r²SCAN+rVV10 run on H6NC2OCl (space group P21/m, no. 11), As_C (next to 3 H), 1 in 8 finished: net spin moment of the cell = 1 μB, largest spin moment on one atom = 0.285 μB
MS0 run on Ba2WO5 (space group Pnma, no. 62), Cs_Ba (site 1 of 2), 1 in 8 finished: net spin moment of the cell = 1.003 μB, largest spin moment on one atom = 0.269 μB